Calculations on PdRh$_2$Zn (I$\bar{4}$m2, tetragonal) with SCAN+rVV10 yield a N(E) within ~0.2 eV of E$_F$ of 0.894 states/eV per atom and an avg. Fermi velocity v$_F$ of 2.419 10⁵ m/s.
With r2SCAN meta-GGA, we obtain for VP2 (C2/m) a N(E) within ~0.2 eV of E$_F$ of 0.132 states/eV per atom.
With v2-sregTM, we obtain for MgMoIr$_2$ (P4/mmm, tetragonal) a N(E) within ~0.2 eV of E$_F$ of 0.584 states/eV per atom and an avg. Fermi velocity v$_F$ of 5.727 10⁵ m/s.
Calculations on Ta$_4$MoC$_4$ (I4/m, tetragonal) with r²SCAN+rVV10 yield a N(E) within ~0.2 eV of E$_F$ of 0.228 states/eV per atom.
Calculations on Hf$_2$TiN$_2$ (R$\bar{3}$m, rhombohedral) with WC (remark: doubtful: the average over energy may be far from the value at the Fermi level itself, and can even change the other way) yield a N(E) within ~0.2 eV of E$_F$ of 0.506 states/eV per atom.
With r²SCAN-L, we obtain for Ti$_2$TaIr (P4$_2$/mmc, tetragonal) a N(E) within ~0.2 eV of E$_F$ of 1.051 states/eV per atom.
With r²SCAN+SOC, we obtain for ScMo5 (C2/m) (+1.5% biaxial strain in the (001) plane, other dimensions held) a N(E) within ~0.2 eV of E$_F$ of 0.672 states/eV per atom, a strain energy of 10.95 meV atom⁻¹ and a mean biaxial stress (tension positive) of 6.906 GPa.
With r2SCAN meta-GGA, we obtain for Ti$_3$ZrRu$_4$ (Pmmm, orthorhombic) a N(E) within ~0.2 eV of E$_F$ of 0.254 states/eV per atom.